Crystal, Case, Theory, Remark, Ead (negative values indicate attraction to the surface) [eV]
"tBuNH2 adsorbed on hydroxylated monoclinic ZrO2(-111), with 4.5 bridging OH per nm²", "molecular adsorption, coverage 0.75 nm⁻²", HSE06-D3//r2SCAN+rVV10, not checked against measurements, -1.52